| crystal | symmetry | case | functional | result |
|---|---|---|---|---|
| Ir₃Pt | C2/m, #12 | Pt-site Ni (Ni_Pt), sublattice concentration 1/9 | r²SCAN | cell parameter a 4.730 Å; unit cell dimension b 2.731 Å; lattice parameter c 9.028 Å; avg. dopant–NN distance (12 neighbors) 2.714 Å; lattice volume change on a per-atom basis -0.804 % |
| La₄BiAsSe₂ | P2/m, #10 | Bi-site Pb (Pb_Bi), 25% Pb substitution | r²SCAN | cell parameter a 7.647 Å; unit cell dimension b 4.444 Å; lattice parameter c 7.729 Å; avg. dopant–NN distance (6 neighbors) 3.173 Å; lattice volume change on a per-atom basis 0.097 % |
| HgGeSe | P3m1, #156 | Hg-site Ga (Ga_Hg), 16.7% Ga substitution | GGA-PBEsol | cell parameter a 3.830 Å; lattice parameter c 5.343 Å; avg. dopant–NN distance (6 neighbors) 2.869 Å; lattice volume change on a per-atom basis -2.918 % |
| Tl₂Fe₃S₄ | C2/m, #12 | - | r²SCAN | cell parameter a 11.58 Å; unit cell dimension b 12.96 Å; lattice parameter c 5.127 Å |
| pyrite-type MgO₂ | - | Mg-site Re (Re_Mg), sublattice concentration 1/8 | GGA-PBEsol | cell parameter a 4.929 Å; avg. dopant–NN distance (6 neighbors) 1.920 Å; lattice volume change on a per-atom basis 5.823 % |
| La₂AgSi₃ | Fmmm, #69 | La-site Ba (Ba_La) (next to 4 Ag and 8 Si), sublattice concentration 1/8 | r²SCAN | cell parameter a 8.425 Å; unit cell dimension b 8.995 Å; lattice parameter c 14.61 Å; avg. dopant–NN distance (12 neighbors) 3.374 Å; lattice volume change on a per-atom basis 1.883 % |
| TiNi₄Cu | F4̄3m, #216 | - | r²SCAN | cell parameter a 6.527 Å |
| Cu₂In₂Sb | C2/m, #12 | Cu-site Li (Li_Cu), sublattice concentration 1/12 | r²SCAN | cell parameter a 9.856 Å; unit cell dimension b 3.503 Å; lattice parameter c 6.339 Å; avg. dopant–NN distance (8 neighbors) 2.975 Å; lattice volume change on a per-atom basis 0.244 % |